DFT results

We ran B3LYP on a neutral Se interstitial in Cd5Hg3S4Se4 (R3m) (48-atom cell) and found that its calculated largest gap near E$_F$ is 1.280 eV and its calculated highest occupied to lowest unoccupied eigenvalue gap is 1.280 eV. When Hf substituting for Cr in rock-salt CrN (Fm-3m) (25% Hf) is calculated with DFT (LDA) (remark: not the ground state), the density of states N(E) averaged over approximately E$_F$ ± 0.4 eV is 0.768 states/eV per atom, the spin polarization ratio near the Fermi energy is 52.71 %, the total spin magnetic moment of the cell is 7.446 μB and the largest local magnetic moment (spin contribution) is 2.195 μB. We ran DFT-PBEsol on BaCo$_2$P$_2$O$_8$ (R$\bar{3}$, no. 148) and found that its density of states N(E) averaged over approximately E$_F$ ± 0.4 eV is 0.310 states/eV per atom, its spin polarization ratio near the Fermi energy is -99.85 % and its largest local magnetic moment (spin contribution) is 2.569 μB. We ran hybrid DFT (HSE06) on substitutional vanadium on the In site in 3R-AgInO$_2$ (1 out of 7) and found that its calculated highest occupied to lowest unoccupied eigenvalue gap is 1.312 eV, its total spin magnetic moment of the cell is 1.999 μB and its largest local magnetic moment (spin contribution) is 1.870 μB. When YMnNiGe$_2$(100) surface (I$\bar{4}$m2, no. 119) (4.0 Å thin film) is calculated with DFT (r2SCAN), the mean NN distance is 2.510 Å, the film thickness (nucleus to nucleus) is 3.455 Å and the shortest interatomic distance is 2.332 Å. We ran DFT (LDA) on Zn$_4$In$_2$AsPN$_8$ (Pm, no. 6) (remark: doubtful: it includes the strain energy of another functional's geometry) and found that its excess enthalpy over a mechanical mixture of Pmn21 Zn$_2$InPN$_4$ and Pmn21 Zn$_2$InAsN$_4$ is 4.283 meV per atom. We ran DFT (r2SCAN) on a neutral B interstitial (B$_\text{i}$) in Sc$_4$Sb$_3$Te (Cmmm, no. 65) (32-atom cell, chemical potentials of the pure elements) and found that its energy of formation is 2.63 eV. We ran DFT (r2SCAN) on neutral Ga on the Al site (Ga$_\text{Al}$) (site 1 of 2) in InGa$_5$Al$_2$Sb$_8$ (P1, no. 1) (32-atom supercell) and found that its mean outward relaxation of the nearest neighbours around the defect is -0.009 Å and its maximum host-atom displacement Δr$_{max}$ is 0.012 Å.